First-principles data

1. HfVO4 (P2/c), (010) surface, 15.3 Å film: PBEsol workfunction 5.04 eV
2. potassium silver fluoride (KAgF<sub>5</sub>) (C2/m), (100) facet, slab thickness = 12.7 Å: mBEEF workfunction 9.17 eV
3. Ta<sub>5</sub>Rh<sub>4</sub>Pd intermetallic (P4/mmm), (101) facet, slab thickness = 11.2 Å: r²SCAN workfunction 4.09 eV
4. hafnium molybdenum silicide (HfMoSi<sub>4</sub>) (P4/mmm), (110) facet, slab thickness = 6.8 Å: LDA workfunction 4.55 eV